{"formula": "IGZO", "sg": "P2/m", "case": "(v_O–v_In) defect complex, Ga and Zn ordered in rows, charge 0, spin 1/2, on the In site with 6 O at a mean 2.19 Å and the O site with 3 In and 1 Zn at a mean 2.12 Å, about Cs symmetry, nucleus: O with 1 Zn at 2.02 Å and 2 In at 2.22 Å, with the most spin", "xc": "HSE06", "smallest-magnitude principal value of the ¹⁷O hyperfine tensor [MHz]": 81.7, "¹⁷O HFC principal value Aii (second largest in magnitude) [MHz]": 82.9, "largest-magnitude principal value of the ¹⁷O hyperfine tensor [MHz]": -316, "core-polarization contribution to the ¹⁷O isotropic hyperfine coupling constant [MHz]": 114}